We ran GGA-PBE on Na2 S3 (Cmc2₁, no. 36) and found that its effective mass of electrons is 0.53 mₑ.
When La4Y2O9 (C2/m) (-0.75% biaxial strain in the (100) plane) is calculated with RPBE, the effective mass of electrons is 1.45 mₑ.